| Crystal | Case | Method | Remark | Result |
|---|---|---|---|---|
| surface step CH3C(O)CHC(CH2)O* + O* → CH2C(O)CHC(CH2)O* + OH* on the (0001) face of ruthenium | - | optB88-vdW//rev-vdW-DF2 | not checked against measurements | ΔEr (each adsorbed species calculated separately) 0.17 eV |
| bare Mo(110) slab | reaction [O]* + Mo(CO)6 → [O]Mo(CO)5* + CO at a full inhibitor layer of butanoic acid (bound by nPrCOOH → C4H7O* + O* + ½ H2; 3.9 per nm²), 1.54 nm² periodic slab model | optB88-vdW//r2SCAN+rVV10 | not checked against measurements; the separated products may be too high | reaction energy from the separated reactants to the separated products 0.84 eV |